Computed values

N2H8NaCrF6 (Fm-3m); r²SCAN+U; distance between the nearest nitrogen and hydrogen atoms 1.02 Å; distance between the nearest chromium and fluorine atoms 1.91 Å; distance between the nearest sodium and fluorine atoms 2.33 Å
Ca4Ta6O19 (calcium tantalum oxide) (I23); r2SCAN meta-GGA; distance between the nearest tantalum and oxygen atoms 1.95 Å; distance between the nearest calcium and oxygen atoms 2.26 Å
B1 AlN; r2SCAN meta-GGA; distance between the nearest aluminum and nitrogen atoms 2.02 Å
Bi2MgTiO6 (bismuth magnesium titanium oxide) (R3); r2SCAN meta-GGA; distance between the nearest titanium and oxygen atoms 1.88 Å; distance between the nearest magnesium and oxygen atoms 2.03 Å; distance between the nearest bismuth and oxygen atoms 2.23 Å
Na3PaF8 (I4/mmm); r2SCAN meta-GGA; distance between the nearest protactinium and fluorine atoms 2.21 Å; distance between the nearest sodium and fluorine atoms 2.39 Å
Ba2CdWO6 (C2/m); r2SCAN meta-GGA; distance between the nearest tungsten and oxygen atoms 1.92 Å; distance between the nearest cadmium and oxygen atoms 2.27 Å; distance between the nearest barium and oxygen atoms 2.76 Å
Ag2MnSnTe4 (silver manganese tin telluride) (I-42m); r²SCAN+rVV10; distance between the nearest manganese and tellurium atoms 2.74 Å; distance between the nearest silver and tellurium atoms 2.76 Å; distance between the nearest tin and tellurium atoms 2.79 Å
CrNbVO6 (chromium niobium vanadium oxide) (P4_2nm); r²SCAN+U; distance between the nearest vanadium and oxygen atoms 1.91 Å; distance between the nearest niobium and oxygen atoms 1.94 Å; distance between the nearest chromium and oxygen atoms 1.96 Å
CoGe2F6 (C2/c); r²SCAN+U; distance between the nearest germanium and fluorine atoms 1.86 Å; distance between the nearest cobalt and fluorine atoms 2.03 Å
SrAl2C2 (P-3m1); r2SCAN meta-GGA; distance between the nearest aluminum and carbon atoms 2.09 Å; distance between the nearest strontium and carbon atoms 2.84 Å
In4CdAs4Se (R3m); r²SCAN+rVV10; distance between the nearest cadmium and arsenic atoms 2.59 Å; distance between the nearest indium and arsenic atoms 2.62 Å; distance between the nearest indium and selenium atoms 2.62 Å
AgMnF4 (silver manganese fluoride) (P2_1/c); r²SCAN+U; distance between the nearest manganese and fluorine atoms 1.84 Å; distance between the nearest silver and fluorine atoms 2.32 Å
CuPtRhS4 (Imma); r2SCAN meta-GGA; distance between the nearest copper and sulfur atoms 2.29 Å; distance between the nearest rhodium and sulfur atoms 2.37 Å; distance between the nearest platinum and sulfur atoms 2.39 Å
brownmillerite-type Fe2Ca2O5; r²SCAN+U; distance between the nearest iron and oxygen atoms 1.85 Å; distance between the nearest calcium and oxygen atoms 2.32 Å
In2Ba3O5Te (P4/mmm); r2SCAN meta-GGA; distance between the nearest indium and oxygen atoms 2.07 Å; distance between the nearest barium and oxygen atoms 2.72 Å; distance between the nearest barium and tellurium atoms 3.61 Å
LaLuO3 (lanthanum lutetium oxide) (R-3c); r2SCAN meta-GGA; distance between the nearest lutetium and oxygen atoms 2.20 Å; distance between the nearest lanthanum and oxygen atoms 2.33 Å